wurtzite GaN (P63mc), As on N's site next to interstitial N, net spin 1 μB at charge +2 and 0 μB at charge +1; HSE (remark: it has rearranged away from the named sites; one charge is never the lowest (negative U); the pair isn't bound at some charges; such values missed their lab check); lattice relaxation energy in charge state +2, starting from the relaxed structure of charge state +1: 0.60 eV; S_HR in charge state +2, from the geometry of charge state +1: 16; energy of the effective phonon mode at charge +2, 1D configuration coordinate for the +2/+1 transition: 32 meV; lattice relaxation energy in charge state +1, starting from the relaxed structure of charge state +2: 0.67 eV; S_HR in charge state +1, from the geometry of charge state +2: 17; energy of the effective phonon mode at charge +1, 1D configuration coordinate for the +2/+1 transition: 34 meV
argutite (germanium oxide), Ir atom occupying a Ge lattice site, net spin 2 μB at charge +1 and 1 μB at charge 0; DD-r²SCAN (remark: such values missed their lab check); lattice relaxation energy in charge state +1, starting from the relaxed structure of charge state 0: 0.76 eV; S_HR in charge state +1, from the geometry of charge state 0: 9.8; energy of the effective phonon mode at charge +1, 1D configuration coordinate for the +1/0 transition: 70 meV; lattice relaxation energy in charge state 0, starting from the relaxed structure of charge state +1: 0.77 eV; S_HR in charge state 0, from the geometry of charge state +1: 9.8; energy of the effective phonon mode at charge 0, 1D configuration coordinate for the +1/0 transition: 71 meV